Mo2GaC MAX phase (P63/mmc), (11-20) biaxial strain, ε = -1.2% by PET-OMat-S (machine-learned potential) -> atomic volume 13.3 A^3/atom
tetragonal CdSnSSe (P4/mmm) by MS2 -> electronic DOS in a window of about ±0.2 eV centered on the Fermi energy 0.172 states/eV per atom, average Fermi velocity 7.149 10⁵ m/s